*CH₃C(C)OH → *CH₃C(C)O + *H over Ir(111) by rev-vdW-DF2 (remark: this method missed its lab check) => forward activation barrier from the adsorbed reactant 0.43 eV
*CH₂CHCHC → *CHCHCHC + *H over Ni(111) by rev-vdW-DF2 (remark: this method missed its lab check) => forward activation barrier from the adsorbed reactant 0.65 eV
the reaction CH2C* → CH2* + C* on W(110) by rev-vdW-DF2 (remark: this method missed its lab check) => forward activation barrier from the adsorbed reactant 1.21 eV
the reaction AlHCl2* → AlHCl* + Cl* on Al-terminated γ-TiAl(110) by rev-vdW-DF2 (remark: this method missed its lab check) => forward activation barrier from the adsorbed reactant 0.38 eV, transition-state energy relative to the gas-phase reactant -1.58 eV